LC-ωPBE-D3(BJ)/SMD//B3LYP-D4 predicts that OH⁻-induced Si–Si cleavage of SiH2(OH)-Si(SiH3)3 in water (cluster model for Si) (3 further explicit waters, etchant at 1 mol/L, associative path) (remark: this method missed its lab check) has a largest free energy barrier at 25 °C measured from the reactants or any preceding minimum of 62.9 kJ/mol and a log10 of the Eyring rate constant per bond (s⁻¹) at 25 °C and 1 M etchant of 1.8.

r2SCAN-D4/SMD//B3LYP-D4 gives the aqueous cleavage of the In-Sb bond of InCl2(H2O)-SbH2 (a cluster model of InSb) by H3PO4 (3 further explicit waters, etchant at 1 mol/L, a path on which the metal first binds the new group) (remark: this method missed its lab check; the metal has fewer neighbors than in many solids, so may react far more easily than its film; the metal may hold too few waters; ωB97M-V's barriers on metals are below measured ones) a largest free energy barrier at 25 °C measured from the reactants or any preceding minimum of 99.0 kJ/mol and a log10 of the Eyring rate constant per bond (s⁻¹) at 25 °C and 1 M etchant of -4.5.